formula  symmetry  method  formation enthalpy [eV atom⁻¹]
Pt4PrB  P6/mmm, No. 191  r2SCAN+rVV10  -0.83